r²SCAN predicts that V_O with added N near the a-HfO2/a-In2O3 interface (in the amorphous In2O3, 2.4 Å away from interface 1) (remark: one site in one model; shallow levels aren't counted; includes a wider rearrangement of the stack; a more oxidized form may be more stable) has a stable charge with the Fermi level at the VBM of amorphous In2O3 of 5 e.